Computed values

r²SCAN gives Na2NiTiO4 (space group Pmma) (element: Na) a mean binding energy of the Na of 3.21 eV per atom, a mean voltage for removing all the Na of 3.21 V, a swelling with the Na, against the emptied crystal of 22.3 %, an energy above rivals with all the Na removed of 151 meV per atom and a specific energy as a cathode for Na of 795 Wh/kg.